First-principles data

| crystal | symmetry | case | theory | remark | initial-state part of the O 1s shift (relative to the perfect crystal) [eV] |
|---|---|---|---|---|---|
| alpha-quartz silicon(IV) oxide | P3_221, #154 | Si monovacancy, charge 0, atom: O with 2 O at 1.45 to 1.46 Å, part of the defect | r2SCAN ΔSCF | such values missed their lab check | 3.68 |